First-principles data

- Cu3Ni3Sb2 (space group Fmmm, orthorhombic): SG4 (remark: doubtful: the cell and its end members may not have kept one structure) mixing enthalpy with respect to Pm-3m Ni3Sb and Pm-3m Cu3Sb 10.21 meV per atom